Computed values

Compound, Space group, Case, Method, Remark, Result
Y5Si3H, "P63/mcm, #193", r2SCAN-optimized geometry, DFT (PBEsol), "a lower, magnetic state may exist", Sharvin conductance per unit area through the (0001) plane 0.314 ×10¹⁵ S/m²; Sharvin conductance per unit area through the (10-10) plane 0.213 ×10¹⁵ S/m²; Sharvin conductance per unit area through the (11-20) plane 0.215 ×10¹⁵ S/m²; Sharvin conductance per unit area through the (10-11) plane 0.282 ×10¹⁵ S/m²
CaNiGe, P4/nmm, r2SCAN structure, HSE06 hybrid DFT, -, Sharvin conductance per unit area through the (001) plane 0.354 ×10¹⁵ S/m²; Sharvin conductance per unit area through the (100) plane 0.733 ×10¹⁵ S/m²; Sharvin conductance per unit area through the (110) plane 0.739 ×10¹⁵ S/m²; Sharvin conductance per unit area through the (101) plane 0.660 ×10¹⁵ S/m²; Sharvin conductance per unit area through the (111) plane 0.692 ×10¹⁵ S/m²
BaSn, Cmcm, "r2SCAN structure, axes c < a < b", r2SCAN meta-GGA, -, Sharvin conductance per unit area through the (001) plane 0.125 ×10¹⁵ S/m²; Sharvin conductance per unit area through the (100) plane 0.0879 ×10¹⁵ S/m²; Sharvin conductance per unit area through the (010) plane 0.0423 ×10¹⁵ S/m²; Sharvin conductance per unit area through the (110) plane 0.0848 ×10¹⁵ S/m²; Sharvin conductance per unit area through the (101) plane 0.112 ×10¹⁵ S/m²; Sharvin conductance per unit area through the (011) plane 0.118 ×10¹⁵ S/m²
Au2PbP2, "Cmcm, #63", "r2SCAN-relaxed structure, a < c < b", LAK, -, Sharvin conductance per unit area through the (111) plane 0.523 ×10¹⁵ S/m²